DFT results

r2SCAN gives Fe substituting for Al (site 2 of 2) in Al4Zr2C5 in R-3m (1 in 12) a DOS within ~0.4 eV of E<sub>F</sub> of 0.139 states/eV per atom.